Simulation summary

Crystal	Symmetry	System	Method	Remark	Result
NiAuIn	Imma, no. 74	uniaxial [010] strain of +2%	WC	-	computed band-gap energy 0.00 eV
ReOs₇	P6̄m2, no. 187	-	r²SCAN	-	vL (polycrystal) 5.994 km/s; isotropic aggregate VS 3.521 km/s; Debye temperature derived from elastic moduli 480.8 K
Ta₂As₃P	P1, no. 1	-	optB88-vdW	doubtful: it includes the strain energy of another functional's geometry	energy of mixing ΔE_mix (reference states: TaP₂ and TaAs₂, both in space group C2/m) 8.864 meV/atom
BaCa₃O₄	P6₃/mmc, no. 194	-	EV93	-	directionally averaged hole effective mass (harmonic mean) 0.762 m0